formula & symmetry & case & functional & remark & result \\
\hline
ZnPt$_2$ScLa & #119 & - & rev-vdW-DF2 & - & calculated band gap 0.00 eV \\
Cu$_3$Ni & #139 & neutral H$_{i}$, Cu-rich limit, 32-atom supercell & HSE & doubtful: it includes the strain energy of another functional's geometry & formation energy 0.02 eV \\
BiRhBa$_2$N & #123 & B$_{N}$, 1 of 6 replaced & SOGGA & - & DOS within ~0.4 eV of E$_F$ 0.545 states/eV per atom \\
HfTiCrN$_3$(11-20) surface & #156 & film 7.7 angstroms in thickness & HSE & not the ground state; doubtful: it includes the strain energy of another functional's geometry & E$_{surf}$ 2.51 J m⁻² \\
Sc$_2$C & #164 & Zr$_{Sc}$, 1 of 18 replaced & HSE & - & DOS within ~0.4 eV of E$_F$ 0.572 states/eV per atom \\
Cu2HgSiSe2Te2 & C2 & Sb substituting for Te, 1 in 8 & rVV10 & - & calculated HOMO-LUMO gap 0.000 eV \\
WMo$_5$Ge$_6$Si$_6$ & #38 & - & PET-OMAD-S (machine-learned potential) & - & polycrystalline transverse sound velocity 4.162 km/s; Debye temperature from elastic constants 566.7 K \\
Ga$_2$TiZr$_2$ & #12 & Sc$_{Ti}$, 1 of 7 replaced & r²SCAN & - & unit-cell edge length a 6.995 Å; lattice constant b 8.383 Å; length of lattice vector c 3.962 Å; average distance from the impurity site to the 4 nearest atoms 2.622 Å; change in average atomic volume 0.960 % \\
AgNa$_2$SbBr$_6$ & #146 & neutral V$_{Br}$ (site 2 of 2), 30-atom supercell & PBEsol+SOC & - & total magnetic moment per cell 0.997 Bohr magnetons; maximum site-projected spin moment 0.313 Bohr magnetons; magnitude of the largest atomic orbital magnetic moment 0.032 Bohr magnetons \\
W$_4$V$_8$Zr$_4$C$_7$N & #42 & - & MACE-MPA-0 (machine-learned potential) & - & Hill shear modulus 116.2 GPa; Young's modulus (Voigt–Reuss–Hill average) 301.9 GPa; frequency of the highest optical mode at Γ in the computed cell 693.8 cm⁻¹; energy of mixing ΔE$_{mix}$ (reference states: ZrV$_2$WN$_2$ and ZrV$_2$WC$_2$, both in space group Pmma) 12.94 meV per atom; ν$_H$ 0.299; longitudinal wave speed c$_L$ in a polycrystal 6.753 km/s \\
Sn$_2$TiO$_6$ & #136 & N$_{O}$ (site 2 of 2), 1 of 24 replaced & SOGGA11 & doubtful: it includes the strain energy of another functional's geometry & substitutional energy 4.61 eV \\
CsTcCl6 & R-3m & neutral Tc interstitial, 32-atom cell & r2SCAN+SOC & - & DOS within ~0.4 eV of E$_F$ 0.945 states/eV per atom \\